{"compound": "Co3PtRh", "space_group": "No. 160", "method": "r2SCAN+rVV10", "DOS near E_F (about ±0.2 eV) [states/eV per atom]": 0.856, "electron spin polarization in an energy window around E_F [%]": -55.51, "maximum atom-resolved spin moment [Bohr magnetons]": 2.121}
{"compound": "CaO3Sr2", "space_group": "No. 70", "system": "Sc substitutional on Ca (ScCa), 1/4 substitution", "method": "r²SCAN", "ΔE_sub [eV]": 0.61}
{"compound": "CaMoO6Sc2", "space_group": "No. 146", "system": "H substitutional on O (HO) (4-fold site), 1/24 substitution", "method": "r²SCAN", "length of lattice vector a [Å]": 5.406, "unit cell dimension c [Å]": 14.49, "⟨d_NN⟩ (dopant site, 4-fold coordination) [Å]": 2.204}
{"compound": "(110) S3SeSnTi surface", "space_group": "No. 44", "system": "10.1 Å thick film", "method": "PET-OMat-S (machine-learned potential)", "surface formation energy [J/m²]": 0.21}
{"compound": "PdTa2", "space_group": "No. 129", "method": "HSE06", "calculated E_g [eV]": 0.00}
{"compound": "SmRuGe", "space_group": "P4/nmm", "system": "(100) surface, 6.4 Å film", "method": "PBEsol", "DOS near E_F (about ±0.2 eV) [states/eV per atom]": 3.579, "electron spin polarization in an energy window around E_F [%]": 83.90, "maximum atom-resolved spin moment [Bohr magnetons]": 5.614}
{"compound": "Co3Si2Zr", "space_group": "No. 191", "system": "neutral C at an interstitial site (C_i), supercell size: 36 atoms, reference: pure elements", "method": "LDA", "remark": "doubtful: it includes the strain energy of another functional's geometry", "defect formation enthalpy ΔH_f [eV]": 1.14}
{"compound": "HfSe4Te2VZr", "space_group": "No. 1", "method": "r2SCAN+D3(BJ)-ATM", "DOS near E_F (about ±0.4 eV) [states/eV per atom]": 0.406, "electron spin polarization in an energy window around E_F [%]": 59.99, "maximum atom-resolved spin moment [Bohr magnetons]": 1.644}
{"compound": "(001) Cu3Ni surface", "space_group": "No. 59", "system": "17.2 Å thick film", "method": "HSE12s", "E_vac − E_F [eV]": 4.47}
{"compound": "Mo2Ti3Zn", "space_group": "No. 123", "method": "r²SCAN", "V/N [Å³/atom]": 15.7}
{"compound": "HfZrVS6", "space_group": "R3", "system": "neutral V-on-Hf antisite, 36-atom cell", "method": "r2SCAN+D3(BJ)-ATM", "electron spin polarization in an energy window around E_F [%]": 86.08, "total spin moment per cell [Bohr magnetons]": 5.007, "maximum atom-resolved spin moment [Bohr magnetons]": 1.318}
{"compound": "ordered ScTe0.375Se0.625", "space_group": "No. 44", "method": "PBEsol", "V/N [Å³/atom]": 21.5}
{"compound": "permingeatite (Cu3SbSe4)", "system": "As substitutional on Sb (AsSb), 1/4 substitution", "method": "BEEF-vdW", "DOS near E_F (about ±0.4 eV) [states/eV per atom]": 0.467}
{"compound": "(100) CoGe2Ti2 surface", "space_group": "No. 127", "system": "6.1 Å thick film", "method": "r2SCAN+rVV10", "E_vac − E_F [eV]": 4.22}
{"compound": "antifluorite Mg2Ge", "space_group": "Fm-3m", "system": "(111) surface, 3.7 Å film", "method": "LDA", "electron affinity [eV]": 3.09}
{"compound": "TaW4Mo", "space_group": "P21/m", "system": "Sc substituting for Ta, 1 in 4", "method": "r²SCAN", "length of lattice vector a [Å]": 5.511, "lattice parameter b [Å]": 4.504, "unit cell dimension c [Å]": 7.825, "⟨d_NN⟩ (dopant site, 8-fold coordination) [Å]": 2.802, "relative change in volume per atom [%]": 0.237}
{"compound": "(001) BaSiTe3 surface", "space_group": "No. 2", "system": "7.9 Å thick film", "method": "HSE12", "calculated E_g [eV]": 2.18}
{"compound": "fcc iron", "space_group": "No. 225", "system": "substitutional Ge (GeFe), 1/27 substitution", "method": "AM05", "DOS near E_F (about ±0.4 eV) [states/eV per atom]": 1.257, "electron spin polarization in an energy window around E_F [%]": -43.60, "maximum atom-resolved spin moment [Bohr magnetons]": 2.595}
{"compound": "Ni3PdPt4Sn4", "space_group": "No. 8", "method": "PBEsol", "remark": "doubtful: a label or description may not fit the structure that was computed", "ΔH_mix relative to PdPtSn (P21/m) and NiPtSn (P21/m) [meV atom⁻¹]": 35.46}
{"compound": "AgBr3Cl3Cs2Pb", "space_group": "No. 42", "method": "LDA", "ΔH_f [eV per atom]": -1.48}
{"compound": "ordered HfS0.5Se1.5", "space_group": "No. 31", "system": "ultrathin sheet, number of layers: 1", "method": "HISS", "ionization potential (IP) [eV]": 6.55}
{"compound": "HgZn5Te6", "space_group": "R3", "system": "neutral Zn vacancy (site 1 of 3), 24-atom cell, from the pure elements", "method": "PBEsol", "defect formation enthalpy ΔH_f [eV]": 2.17}
{"compound": "Co5Sb5Ta4", "space_group": "No. 82", "system": "neutral Ta vacancy (VTa), calculated in a cell of 28 atoms", "method": "LAK", "calculated maximum bandgap in the neighbourhood of the Fermi energy [eV]": 0.350, "calculated E_LUMO − E_HOMO [eV]": 0.000}
{"compound": "(001) MnMo2V6 surface", "space_group": "No. 12", "system": "18.9 Å thick film", "method": "r²SCAN", "surface formation energy [J/m²]": 3.21}
{"compound": "AsCaCu", "space_group": "No. 157", "system": "Co substitutional on Cu (CoCu), 1/9 substitution", "method": "r2SCANh", "calculated E_LUMO − E_HOMO [eV]": 0.078, "total spin moment per cell [Bohr magnetons]": 2, "maximum atom-resolved spin moment [Bohr magnetons]": 1.896}
{"compound": "LaPd4Sn6", "system": "(001) film, about 10 Å thick (on the ordered crystal's own axes), with In for the outermost Sn", "method": "PBEsol+DMFT", "calculated E_g [eV]": 0.00}
{"compound": "NaP2S6Y", "space_group": "No. 2", "system": "neutral P-on-S antisite (PS) (site 5 of 6), calculated in a cell of 40 atoms", "method": "DD-r2SCANH", "calculated E_LUMO − E_HOMO [eV]": 2.553, "total spin moment per cell [Bohr magnetons]": 1, "maximum atom-resolved spin moment [Bohr magnetons]": 0.360}
{"compound": "GeHf6Sn2", "system": "film, in (10-10) orientation,, approximately 13 Å thick, indexed in the ordered unit cell, with Zn on the outermost Sn sites", "method": "HSE06", "E_vac − E_F [eV]": 3.72}
{"compound": "La3Cu2BiO8", "space_group": "P4mm", "system": "Co substituting for Cu (site 1 of 2), 1 in 4", "method": "r2SCAN+rVV10", "DOS near E_F (about ±0.4 eV) [states/eV per atom]": 0.124, "maximum atom-resolved spin moment [Bohr magnetons]": 2.443}
{"compound": "Au2MgYZn2", "space_group": "No. 164", "method": "PBEsol", "DOS near E_F (about ±0.4 eV) [states/eV per atom]": 0.461}
{"compound": "(100) HfRu2Si2 surface", "space_group": "No. 139", "system": "8.1 Å thick film", "method": "r2SCAN+SOC", "DOS near E_F (about ±0.2 eV) [states/eV per atom]": 0.506}
{"compound": "Co2CrGa", "space_group": "No. 123", "method": "PBEsol", "DOS near E_F (about ±0.4 eV) [states/eV per atom]": 0.862}